First-principles data

formula  case  theory  remark  binding energy E_b of the oxygen 1s level with respect to the vacuum level of the surface without adsorbates (calibrated to one measured line) [eV]  O 1s core-level shift with respect to the substrate line [eV]
bare monoclinic-phase HfO₂ (-111) substrate  O atom (bonded to C and Al, and to Hf of the surface) of intact adsorbed AlMe2(OiPr), θ = 0.76 nm⁻²  HSE06 ΔSCF on r2SCAN+rVV10 geometries  its lab check passed, but had no case like this  536.92  1.44